DFT results

formula	symmetry	theory	result
Heusler MgNi₂In	-	r2SCAN meta-GGA	formation energy per atom -0.18 eV/atom
Ba6PdAgAu2	R3	r2SCAN meta-GGA	ħω_p 1.80 eV; RMS Fermi velocity 2.86 ×10⁵ m/s; ρλ 46.7 ×10⁻¹⁶ Ω m²; ωp,min 1.65 eV; maximum Drude plasma frequency 2.08 eV; product of resistivity and electron mean free path along the most favourable axis 39.0 ×10⁻¹⁶ Ω m²
RuP₃O₉	C2/c	r2SCAN meta-GGA	incompressibility 73 GPa
Y₂NiZn₅	Cmcm	r2SCAN meta-GGA	ħω_p 3.70 eV; RMS Fermi velocity 4.49 ×10⁵ m/s; ρλ 16.9 ×10⁻¹⁶ Ω m²; ωp,min 2.57 eV; maximum Drude plasma frequency 4.74 eV; product of resistivity and electron mean free path along the most favourable axis 10.6 ×10⁻¹⁶ Ω m²